At the PBE+D3(BJ) level, hexagonal close-packed Zn (pressurized to 8 GPa) shows a density of electronic states g(E) within roughly 0.2 eV on either side of the Fermi level of 0.170 states/eV per atom and an average Fermi velocity of 14.80 10⁵ m/s.
According to LDA, rhombohedral CuAlSn2O6 (R3) has a calculated band gap of 0.0 eV.